Calculations on hafnium zirconium tin selenide (Hf2ZrSn2Se10) (space group P-3m1) ((0001) in-plane biaxial strain of -2%) with rev-vdW-DF2 yield an E(ε) − E(0) of 8.735 meV/atom and an average in-plane stress (tensile positive) of -2.784 GPa. With SevenNet-l3i5 (machine-learned potential), we obtain for InAl2GaSb3As (space group Pm) ((001) in-plane biaxial strain of -1%) an E(ε) − E(0) of 1.354 meV/atom and an average in-plane stress (tensile positive) of -0.731 GPa. Calculations on Ba2PrRuO6 (space group P4/mmm) (+1.5% uniaxial strain along [100]) with MACE-MPA-0 (machine-learned potential) yield an E(ε) − E(0) of 1.634 meV/atom and a σ (uniaxial, tension positive) of 2.145 GPa. Calculations on anatase titanium dioxide (shear strain of +3.38% between the [001] and [100] directions) with MACE-MPA-0 (machine-learned potential) yield an E(ε) − E(0) of 2.215 meV/atom and a shear component of the stress tensor of 1.768 GPa. With EAM (force field), we obtain for intermetallic TiPdNi4 (space group F-43m) (uniaxial [001] strain of +2.4%) an E(ε) − E(0) of 3.205 meV/atom and a σ (uniaxial, tension positive) of 3.297 GPa. With MACE-MPA-0 (machine-learned potential), we obtain for calcium europium iron silicide (CaEuFe4Si4) (space group Cmmm) ((010) in-plane biaxial strain of -3%) an E(ε) − E(0) of 14.62 meV/atom and an average in-plane stress (tensile positive) of -4.895 GPa. Calculations on vanadium titanium silicide (VTiSi4) (space group F222) ((001) in-plane biaxial strain of -1.5%) with MACE-MPA-0 (machine-learned potential) yield an E(ε) − E(0) of 6.373 meV/atom and an average in-plane stress (tensile positive) of -5.394 GPa. With PET-OMat-S (machine-learned potential), we obtain for CsMnC3N3 (space group Fm-3m) (uniaxial strain ∥ [111]: -2.25%, transverse dimensions constant) an E(ε) − E(0) of 2.617 meV/atom and a σ (uniaxial, tension positive) of -2.367 GPa.